When tetragonal ZrPd$_9$In$_2$ (space group #123) is calculated with r2SCAN, the imaginary dielectric function ε$_2$ (interband only) at 0.5 eV is 54, the imaginary dielectric function ε$_2$ (interband only) at 0.75 eV is 45, the imaginary dielectric function ε$_2$ (interband only) at 1 eV is 28, the imaginary dielectric function ε$_2$ (interband only) at 1.25 eV is 24, the imaginary dielectric function ε$_2$ (interband only) at 1.5 eV is 29 and the imaginary dielectric function ε$_2$ (interband only) at 2 eV is 36.

When tetragonal Sc$_2$TiAl$_9$ (space group #123) is calculated with r2SCAN, the lightness (L*) is 80, the colour parameter a* is -1, the CIELAB yellow-blue coordinate b* is 1 and the C* is 2.

We ran r2SCAN on hexagonal Pt$_3$Ag$_3$Au (space group #176) and found that its imaginary dielectric function ε$_2$ (interband only) at 3 eV is 11 and its imaginary dielectric function ε$_2$ (interband only) at 5 eV is 5.0.

When hexagonal Y$_2$Fe$_3$Si (space group #194) is calculated with r2SCAN, the distance between nearest iron atoms is 2.56 Å, the nearest-neighbour Fe–Si distance is 2.61 Å and the nearest-neighbour Y–Fe distance is 3.03 Å.

When RhIrPt6 (space group P4/mmm) is calculated with r2SCAN, the average interband ε₂ between 800 and 2500 nm is 55.

We ran r2SCAN+U on monoclinic CaMoO$_3$ (space group #15) and found that its ratio of bulk modulus to shear modulus is 2.38, its longitudinal sound velocity is 7.36 km s⁻¹, its transverse sound velocity is 3.82 km s⁻¹, its mean sound velocity v$_m$ is 4.27 km s⁻¹, its θ$_D$ is 553 K and its minimum lattice contribution to the thermal conductivity is 1.6 W/m·K.

When triclinic Tl$_6$NpCl$_{12}$ (space group #2) is calculated with r2SCAN+U, the formation energy from the elements is -1.36 eV/atom.

When tetragonal Ti$_2$NbPt (space group #131) is calculated with r2SCAN, the net magnetic moment μ is 0.00 μB per atom.

When monoclinic Pd$_2$Cu$_2$Zn$_3$ (space group #12) is calculated with r2SCAN, the formation energy from the elements is -0.34 eV/atom.

We ran HSE06 on orthorhombic PaNCl (space group #59) and found that its calculated VBM–CBM gap is 1.35 eV.

We ran r2SCAN on orthorhombic Gd$_3$Ru$_2$Ge$_3$ (space group #63) and found that its V/N is 20.5 Å3/atom.

When Ag6In3Al (space group P21/m) is calculated with r2SCAN, the resistivity–mean free path product along the worst axis is 15.1 ×10⁻¹⁶ Ω m².